When orthorhombic silicon(IV) sulfide is calculated with rev-vdW-DF2, the calculated band gap is 2.55 eV.
We ran PBE+D3(BJ) on a sheet of WS2 (two layers, parallel, S over W) (remark: doubtful) and found that its E_vac − E_CBM is 3.92 eV.
We ran PBEsol on NbTaAsP (No. 44) (1/1 SL) and found that its mean bond length at the Ta site for 6-fold coordination is 2.564 Å.
When VNbO4 (No. 31) (2/2 SL) is calculated with PBEsol, the total magnetic moment per atom is 0.30 μB per atom.
We ran PBE+D3(BJ) on Cu2AlInO4 (P3m1) (1 + 1 superlattice) and found that its total magnetic moment per atom is 0.08 μB per atom.
We ran PET-MAD-S 1.6 (machine-learned potential) on GaV2N (No. 194) (remark: doubtful: it relaxed to a cell whose proportions differ from the given one's by over 8%) and found that its formation energy from the elements is -0.89 eV/atom.
We ran PET-MAD-S 1.6 (machine-learned potential) on HgCd3SeSTe2 (No. 156) (1/1 SL) and found that its formation energy from the elements is -0.55 eV/atom.
When Pt3Co3Mo2 (No. 115) is calculated with r2SCAN, the total magnetic moment per atom is 0.71 μB per atom.
We ran PBE on Sn2Pd2AuCuAg2 (No. 6) (2/2 SL) (remark: doubtful: it includes the strain energy of another functional's geometry) and found that its formation energy from the elements is -0.16 eV/atom.
We ran r2SCAN on SnAu2Y2Ge (No. 156) (2/2 SL) and found that its formation energy from the elements is -0.91 eV/atom.
When ZnHgSTe (P3m1) is calculated with r2SCAN, the formation energy from the elements is -0.42 eV/atom.
We ran PBEsol on AuAl3 (No. 139) and found that its electronic density of states near the Fermi level (within about 0.4 eV) is 0.350 states/eV per atom.
We ran SevenNet-l3i5 (machine-learned potential) on TaO2F (P4/mmm) and found that its volume per atom is 15.5 Å3/atom.
We ran PET-MAD-S 1.6 (machine-learned potential) on SnMgAg2Y2 (No. 156) (2/2 SL) and found that its formation energy from the elements is -0.43 eV/atom.
When silicon(IV) selenide (No. 122) is calculated with PW91 (remark: doubtful), the hole eff. mass (directional harmonic avg.) is 0.491 m_0.
We ran PBEsol on ordered Al0.5Ga0.5N (No. 115) (2/2 SL) and found that its volume per atom is 10.9 Å3/atom.
We ran PBE0@PBE on a 2D sheet of SnSSe and found that its calculated lowest direct band-gap energy E_dir is 2.884 eV.
When SnHfSrBaO6 (No. 166) (2/2 SL) is calculated with PBE, the hole eff. mass (directional harmonic avg.) is 1.164 m_0.
We ran HSE06 on a 2D sheet of BiSbSeTe2 (180°-twisted bilayer, Te-on-Se stacking) and found that its calculated lowest direct band-gap energy E_dir is 0.808 eV.
We ran PBEsol on SnZnMgSiO6 (No. 146) (1/1 SL) and found that its formation energy from the elements is -2.18 eV/atom.
We ran PBE on Pt3As (No. 139) and found that its volume per atom is 16.3 Å3/atom.
We ran revPBE+D3(BJ) on a sheet of BiSbSe2Te (two layers, parallel, Se over Te) and found that its binding energy per unit area between the two layers is 0.627 J m⁻².
When a 2D sheet of gallium(II) telluride (2L, θ = 180°, Te-over-hollow registry) is calculated with HSE06@PBE, the E_vac − E_CBM is 3.69 eV.
When LaYH2O4 (Pm) (1 + 1 superlattice) is calculated with r2SCAN, the volume per atom is 12.2 Å3/atom.